crystal  case  theory  Bader charge of the reacting Mo atom at the transition state [e]  Bader charge of the reacting Hf atom at the transition state [e]  Bader charge of the reacting Cl atom at the transition state [e]
bare Mo(110)  reaction HfCl4 → HfCl3* + Cl* at a full inhibitor layer of pyridine (bound by pyridine → C5H4N* + ½ H2; 4.6 per nm²), 1.54 nm² cell  r²SCAN+rVV10  0.34  2.20  -0.65